Compound  Space group  System  Functional  Remark  Result
PdBaAs2  Cmcm  hole-type charge carriers  r2SCAN+SOC  The undoped crystal's own electrons and holes change the coefficient by 10 μV/K or more up to 10²¹ per cm³ at 300 K, up to 10²¹ at 600 K and up to 10²¹ at 900 K, and the second set's often at heavier doping and lower temperature too. Those values, of which some even have their sign reversed, hang on the overlap, and on giving electrons and holes the same relaxation time. r2SCAN can close a real gap. HSE06 gives these bands no gap  thermopower at 600 K for a doping level of 1e+18 cm⁻³ 1 μV K⁻¹; thermopower at 600 K for a doping level of 1e+19 cm⁻³ 1 μV K⁻¹; thermopower at 600 K for a doping level of 1e+20 cm⁻³ 1 μV K⁻¹; thermopower at 600 K for a doping level of 1e+21 cm⁻³ 0 μV K⁻¹
Ag3NbTe2Se2  Cmm2  at 600 K  r2SCAN+rVV10  -  median mean free path (MFP) of heat-conducting phonons 31 nm; median velocity of the phonons responsible for heat conduction 1.2 km/s; median relaxation time τ of the heat carriers 20 ps